We ran hybrid DFT (HSE06) on Mn substituting for Cd in chalcopyrite CdGeAs2 (I-42d) (1 in 8) (remark: doubtful: it includes the strain energy of another functional's geometry) and found that its energy of substitution is -0.31 eV.
We ran DFT (r2SCAN) on Cd_Bi in Zr6PdBi2 (P31m, No. 157) (1 in 6) and found that its energy of substitution is 1.39 eV.
When CuInSnTe2Se2 (P1) is calculated with DFT (r2SCAN), the atomic volume is 30.0 Å3/atom.
When V_P^× (site 3 of 5) in Ba2P7Br (P2_1/m, No. 11) (40-atom cell) is calculated with DFT (r2SCAN), the mean outward displacement of first-shell atoms from the defect site is -0.207 angstrom and the maximum host-atom displacement is 0.676 angstrom.
When Li substituting for Zn (next to 6 La and 3 Mg) in MgLaZn (P31m) (1 in 9) is calculated with MS0 (remark: doubtful: it includes the strain energy of another functional's geometry), the energy of substitution is 0.91 eV.
When N_O (next to 1 Cr, 2 Ni and 1 Zn) in ZnCrNiO4 (Imma, No. 74) (1 in 16) is calculated with hybrid DFT (HSE06), the energy of substitution is 3.74 eV.
We ran HSEsol on a neutral Sb vacancy (site 3 of 4) in La4Ni3Sb8 (P-4m2) (30-atom cell) and found that its density of states within about 0.4 eV of the Fermi energy is 0.479 states/eV per atom.
We ran r²SCAN+rVV10 on VMo2O8 (P-3m1, No. 164) and found that its net spin moment is 0.09 Bohr magnetons per atom.
We ran DFT (PBEsol) on a neutral Se-on-In antisite (next to 1 Se and 5 Te) in In4Ga3Te6Se (P-1) (28-atom cell) and found that its density of states within about 0.4 eV of the Fermi energy is 0.420 states/eV per atom.
We ran DFT (PBEsol) on a neutral Pt vacancy (site 5 of 7) in Pt11Al5 (P2/m) (32-atom cell, Pt-rich) and found that its formation energy E_f is 1.95 eV.
When In2GaAl3As6 (P1, No. 1) is calculated with evGW0@r²SCAN, the calculated largest energy gap near the Fermi level is 1.566 eV and the calculated highest occupied to lowest unoccupied eigenvalue gap is 1.566 eV.
When the BaGaTaO5 (010) surface (C2/c, No. 15) (9.4 Å film) is calculated with hybrid DFT (HSE06), the CBM depth below vacuum is 3.31 eV.